Simulation summary

Crystal & System & Method & Remark & log10 permeability coefficient (mol m⁻¹ s⁻¹ Pa⁻¹) for that cell at 25 °C, dilute gas & log10 permeability coefficient (mol m⁻¹ s⁻¹ Pa⁻¹) for that cell at 200 °C, dilute gas & log10 permeability coefficient (mol m⁻¹ s⁻¹ Pa⁻¹) for that cell at 400 °C, dilute gas & log10 permeability coefficient (mol m⁻¹ s⁻¹ Pa⁻¹) for that cell at 900 °C, dilute gas \\
\hline
amorphous SiO₂ network & one Ar atom, at the migration bottleneck of one glass model, inside a ring with 9 Si and 9 O members, centred 2.18 Å from the nearest atom before gas insertion, tightest contact 2.61 Å from guest Ar to host O & transition-state theory on r2SCAN+rVV10 & not checked against measurements; a learned potential made the glass; uncertain by an order of magnitude or more & -34.0 & -26.6 & -22.9 & -19.1 \\